Calculated properties

Task: estimate the HSE result for Nb incorporated on the Zn sublattice in IGZO (InGaZnO4) (space group R3m) (1 in every 4 substituted) (remark: doubtful: the moment doesn't fit the electron count, so bands are partly filled on this k-mesh).
Answer: calculated widest band gap in the vicinity of the Fermi level 2.764 eV, calculated energy separation between the highest filled and lowest empty states 0.000 eV, M_tot per cell 2.25 Bohr magnetons and maximum site-projected spin moment 1.515 Bohr magnetons
Experiment gives undoped InGaZnO4 (R-3m) a band gap of 3.5 eV (single crystal).